Computed values

interstitial hydrogen near the interface of a HfO2 layer on Ga-terminated GaAs(001), 5.4 Å into the GaAs from interface 2, the lower cation-terminated (001) face of GaAs against HfO2, bonded to 1 As + 1 Ga at charge +1, bonded to 1 Ga at charge -1 / hybrid DFT (HSE06) (remark: one site in one model; a metastable level; this method missed its lab check) / vertical level above valence band of GaAs (charge +1 to 0): 1.52 eV / relaxation energy after the vertical transition (charge +1 to 0): 0.33 eV / vertical level above valence band of GaAs (charge 0 to +1): 0.75 eV / relaxation energy after the vertical transition (charge 0 to +1): 0.43 eV / mass-weighted displacement ΔQ between the charge states (+1/0): 3.0 amu^½ Å